First-principles data

formula; case; method; remark; short lattice constant of the pseudocubic cell [Å]; intermediate pseudocubic lattice parameter [Å]; longest edge of the pseudocubic cell [Å]
ZrO2:Ga (12.5 cat%) in the monoclinic P21/c phase with compensating V_O on 3.12% of sites; coherent with the (001) plane of the polar phase at +2% biaxial strain, in its own most stable orientation, one SQS supercell (Zr28Ga4O62); DFT-r2SCAN; not checked against measurements; 5.108; 5.155; 5.389